First-principles data

1. SiGe (F-43m) at 6.25% Mn occupancy of the Ge site (1.5×10²¹ Mn atoms per cm³), ordered alloy, periodic dopants in charge state q = 0, undoped lattice parameters from r2SCAN, w/o SOC: HSE06 on r²SCAN geometries (remark: not checked against measurements; unreliable, as the coarse k-mesh may polarize the carriers falsely; its carriers are neither clearly free nor bound) total magnetization per dopant atom 3 μB, local spin moment m_Mn 3.86 μB, magnetic moment on the atoms neighboring Mn -0.43 μB